Computed values

| crystal | space group | method | mean density of states in a window of roughly ±0.2 eV centred on E_F [states/eV per atom] | polycrystalline shear modulus in the Voigt-Reuss-Hill approximation [GPa] | isotropic Young's modulus in the Voigt–Reuss–Hill (VRH) scheme [GPa] | C11 [GPa] | C12 [GPa] | C13 [GPa] |
|---|---|---|---|---|---|---|---|---|
| trigonal zirconium niobium aluminum carbide (Zr3NbAl2C2) | P3m1 | DFT-PBEsol | 0.376 | 99.20 | 241.8 | 275.4 | 69.53 | 89.56 |